crystal  space group  theory  result
monoclinic Ga<sub>2</sub>ZnSe<sub>2</sub>S<sub>2</sub>  C2  r2SCAN  rms displacement along one axis at 0 K (Zn) 0.048 Å; rms displacement along one axis at 0 K (Ga) 0.043 Å; rms displacement along one axis at 0 K (Se) 0.042 Å; rms displacement along one axis at 0 K (S) 0.051 Å
monoclinic ordered In<sub>0.25</sub>Al<sub>0.75</sub>N  Cm  r2SCAN  rms displacement along one axis at 0 K (In) 0.032 Å; rms displacement along one axis at 0 K (Al) 0.043 Å; rms displacement along one axis at 0 K (N) 0.049 Å
orthorhombic NaP  P2<sub>1</sub>2<sub>1</sub>2<sub>1</sub>  r2SCAN  rms displacement along one axis at 0 K (Na) 0.077 Å; rms displacement along one axis at 0 K (P) 0.057 Å